Task: estimate the r2SCAN+rVV10 result for an α-In2Se3-type monolayer of Ga2S3 (at +2% biaxial strain, uniform polarization reversal at fixed lattice, starting with the fourfold metal below and sixfold above, s is the path length over all atoms) (remark: not checked against measurements).
Answer: electric potential of the vacuum above relative to the vacuum below at s = 2.14 Å 0.00 V